Q: What does r²SCAN give for SrCuN (P-6m2)?
A: The density is 6.04 g/cm³, the cohesive energy is 3.64 eV/atom and the states at Fermi level is 0.036 per eV per atom.

Task: estimate the r²SCAN result for MnFeIr2 (P4/mmm).
Answer: formation energy -0.28 eV/atom

Q: What does r²SCAN give for Gd2Ru3Ge5 (Ibam)?
A: The density is 9.20 g/cm³, the energy above competing phases is -36 meV/atom, the cohesive energy is 5.29 eV/atom and the states at Fermi level is 0.14 per eV per atom.

Q: What does r²SCAN give for BaAg2O2 (I41/amd)?
A: The formation energy is -1.28 eV/atom.